Calculated properties

Task: estimate the r²SCAN result for tetragonal CsN₃.
Answer: total (electronic + ionic) dielectric constant 6

Q: What does r²SCAN give for cubic Rb₂CuScBr₆ (Fm3̄m)?
A: The total (electronic + ionic) dielectric constant is 17.

Task: estimate the r²SCAN result for triclinic Na₃CaW₄O₇N₅ (P1).
Answer: total (electronic + ionic) dielectric constant 51

Task: estimate the r²SCAN result for rhombohedral LiScS₂ (R3̄m).
Answer: total (electronic + ionic) dielectric constant 19

Q: What does r²SCAN give for monoclinic KBeAs (C2/m)?
A: The total (electronic + ionic) dielectric constant is 10.

Task: estimate the r2SCAN+D4 result for monoclinic ScSF (C2/m).
Answer: total (electronic + ionic) dielectric constant 15

Task: estimate the r²SCAN result for PdSeS (Cc).
Answer: total (electronic + ionic) dielectric constant 21

Task: estimate the r²SCAN result for tetragonal TlBC₄N₄ (I4₁/a).
Answer: total (electronic + ionic) dielectric constant 7

Q: What does r2SCAN+rVV10 give for rhombohedral Cs₂RbBiCl₆ (R3̄)?
A: The total (electronic + ionic) dielectric constant is 7.

Task: estimate the r2SCAN+rVV10 result for orthorhombic K₃NbTe₃Se (Pnma).
Answer: total (electronic + ionic) dielectric constant 8

Q: What does r²SCAN give for monoclinic KNO (P2₁/c)?
A: The total (electronic + ionic) dielectric constant is 6.

Task: estimate the r²SCAN result for rhombohedral RbLaO₂ (R3̄m).
Answer: total (electronic + ionic) dielectric constant 19